Computed values

Mg<sub>2</sub>CdGa<sub>2</sub>Sb<sub>2</sub>Se<sub>3</sub> (space group No. 44) was studied in r²SCAN, where its mass density equals 4.62 g/cm^3, its signed distance to the hull of all other phases (positive above) equals 77 meV per atom and its crystal binding energy relative to isolated atoms equals 3.04 eV atom⁻¹.
Within r²SCAN, HfTaCP (space group No. 160) is found to have a shear modulus of elasticity of 154 GPa and an E of 375 GPa.
Zr4N3Cl2 (space group P-3m1) was studied in r2SCAN+D4, where its signed distance to the hull of all other phases (positive above) equals 25 meV per atom and its DOS at E<sub>F</sub> equals 0.49 per eV per atom.
Within r²SCAN, Ca2Pt6B (space group Fm-3m) is found to have a theoretical energy band gap of 0.00 eV.
Within r2SCAN+U, Ti<sub>3</sub>O<sub>4</sub>F<sub>4</sub> (space group No. 21) is found to have a mass density of 3.48 g/cm^3 and a signed distance to the hull of all other phases (positive above) of 117 meV per atom.
Within r2SCAN+rVV10, barium gold tin sulfide (BaAu<sub>2</sub>SnS<sub>4</sub>) (space group No. 23) is found to have a bulk modulus K of 35 GPa.
nickel gallium aluminum oxide (NiGaAlO<sub>4</sub>) (space group No. 74) was studied in r2SCAN+U+rVV10, where its mass density equals 5.38 g/cm^3 and its signed distance to the hull of all other phases (positive above) equals 24 meV per atom.
Within r2SCAN+rVV10, SnGe<sub>2</sub>Te<sub>3</sub> (space group No. 8) is found to have an average volume per atom of 28.7 A^3/atom.
sodium vanadium oxide (NaVO<sub>2</sub>) (space group No. 166) was studied in r²SCAN, where its heat of formation equals -2.40 eV atom⁻¹.
The (01-12) surface plane of Ag<sub>2</sub>MgGeTe<sub>4</sub> (space group No. 166) was studied in r2SCAN+rVV10, where its surface energy γ equals 0.45 J/m^2.
Within r2SCAN with the gap of HSE06, with independent particles, sodium bismuth tantalum oxide (NaBi<sub>2</sub>TaO<sub>6</sub>) (space group No. 205) is found to have an optical constant k of the film at 193 nm of 1.42 and a refractive index n of the film at 193 nm of 2.48.
YMo<sub>2</sub>SbO<sub>9</sub> (space group No. 15) was studied in r²SCAN, where its theoretical energy band gap equals 3.45 eV.
Within r²SCAN, HfTiTaMo intermetallic (space group No. 216) is found to have a mass density of 11.75 g/cm^3, a signed distance to the hull of all other phases (positive above) of 254 meV per atom, a crystal binding energy relative to isolated atoms of 6.01 eV atom⁻¹ and a DOS at E<sub>F</sub> of 1.57 per eV per atom.
Within TASK, strontium titanium oxide (SrTi<sub>2</sub>O<sub>5</sub>) (space group No. 63) is found to have a theoretical E<sub>g</sub>^dir − E<sub>g</sub> (TASK) of 0.01 eV.
Within r²SCAN, cobalt gallium boride (Co<sub>5</sub>GaB<sub>2</sub>) (space group No. 140) (remark: the magnetic order is undecided) is found to have a largest local moment of 1.12 μB, a μ_0M_s of 0.78 T, a spin polarization ratio at the Fermi energy (absolute value) of 15 % and an energy gain of the FM state over the most stable alternative spin configuration of 0.0 meV per magnetic atom.
Sr3WO6 (space group P21/c) was studied in r2SCANh, where its theoretical smallest direct gap equals 4.55 eV, its mass density equals 6.15 g/cm^3 and its signed distance to the hull of all other phases (positive above) equals 6 meV per atom.
Cu<sub>3</sub>SiS<sub>4</sub> (space group No. 121) was studied in r²SCAN, where its minimum plasma energy over polarizations equals 2.48 eV, its ratio of the second-largest to the largest principal plasma energy equals 1, its solar absorptance α<sub>s</sub> (flat surface) equals 72 %, its visible light transmission (VLT) at 200 nm film thickness equals 35 %, its negative of the ratio of the real to the imaginary part of the permittivity at 555 nm equals 0.00 and its reflectivity at 555 nm equals 14 %.
MgRu (space group P4/mmm) was studied in r²SCAN, where its rms group velocity of electrons at the Fermi energy equals 5.87 10⁵ m/s.
Within Boltzmann equation in r2SCAN, indium gallium oxide (In<sub>2</sub>Ga<sub>4</sub>O<sub>9</sub>) (space group No. 165) is found to have a relative coherence contribution to the lattice thermal conductivity at 300 K (BTE, r2SCAN) of 10.00 %, a max/min LTC anisotropy at 300 K (DFT-r2SCAN + BTE) of 1.37, a lowest directional κ<sub>L</sub> at 300 K (r2SCAN, phonon BTE) of 6.34 W/(m·K), a r2SCAN BTE mode-averaged phonon linewidth normalized by frequency at 300 K of 2.30 % and a lattice thermal conductivity (κ<sub>xx</sub> + κ<sub>yy</sub> + κ<sub>zz</sub>)/3 at 300 K in r2SCAN of 7.1 W/(m·K).
Within r²SCAN, the (111) surface plane of indium oxide (In<sub>3</sub>O<sub>4</sub>) (space group No. 227) is found to have a surface energy γ of 0.40 J/m^2.
aluminum tin oxide (Al<sub>2</sub>SnO<sub>5</sub>) (space group No. 10) was studied in r²SCAN, where its average volume per atom equals 11.6 A^3/atom.
Ba2BiAlO6 (space group Fm-3m) was studied in QSGW, where its theoretical energy band gap equals 2.72 eV.
Within MPB, on r2SCAN with the gap of HSE06, ZrOSe (space group No. 198) is found to have a minimum pitch between two waveguides at 532 nm of 474 nm.
The (110) surface of Cu6Zn6Ge (space group I4/mmm) was studied in r²SCAN, where its E<sub>vac</sub> − E<sub>F</sub> equals 4.72 eV.